Calculated properties

TiSnSe4 (P3m1), +1% biaxial strain in the (0001) plane by PBE+D3(BJ) → calculated bandgap energy 0.00 eV
Mg2Cd2HgS5 (R3m, #160), -2.25% axial strain in the [0001] direction by DFT (PBEsol) → calculated bandgap energy 0.85 eV
layered hexagonal AlN (P63/mmc), -1.2% uniaxial strain along [0001] by B3LYP → calculated bandgap energy 5.27 eV [experiment: unstrained AlN (adamantine, P63mc): band gap = 6.2 eV (300 K)]
Pd6Li6Zn2SnGe (Fmm2, #42) by DFT (PBE) → calculated bandgap energy 0.00 eV
GeSnSSe (R3m), -2% biaxial strain in the (0001) plane by r2SCAN meta-GGA (remark: doubtful: so small a gap may close between the k-points) → calculated bandgap energy 0.03 eV
Ag2InSn (P3m1, #156), -1% (0001) biaxial strain by r2SCAN meta-GGA → calculated bandgap energy 0.00 eV
Ge3Si (R3m) by HSEsol → calculated bandgap energy 0.92 eV
alpha-Sn2P2O7 (P21/c), -1% biaxial strain in the (001) plane by HSE06@PBE → calculated bandgap energy 4.16 eV
Co2Ag2Al3 (Cm, #8), -1% axial strain in the [001] direction by DFT (PBE) → calculated bandgap energy 0.00 eV
Bi2S3 (R-3m, #166), with the lattice vectors of Bi2Se3 by PBE+D3(BJ) → calculated bandgap energy 0.73 eV [experiment: unstrained Bi2S3 (orthorhombic, Pnma): band gap = 1.25 eV]
Cu6Ir3Pt (P-6m2, #187), +2.4% (0001) biaxial strain by DFT (PBEsol) → calculated bandgap energy 0.00 eV
Mn6AuGaC2 (P4/mmm, #123), -0.5% (100) biaxial strain by r2SCAN meta-GGA → calculated bandgap energy 0.00 eV
YGa2AlP4 (Pm, #6) by HSE06@PBE → calculated bandgap energy 1.67 eV
Sc2In2AlGaN6 (Pm, #6) by PW91 → calculated bandgap energy 1.59 eV
CuGaSe2 (P4/mmm), +1.5% uniaxial strain along [001] by DFT (PBE) → calculated bandgap energy 0.00 eV [experiment: unstrained CuGaSe2 (chalcopyrite, I-42d): band gap = 1.67 eV (direct)]
Cd2MgSe3 (P3m1, #156), uniaxially strained by +4.5% along [1-100], zero transverse strain by r2SCAN0 → calculated bandgap energy 2.79 eV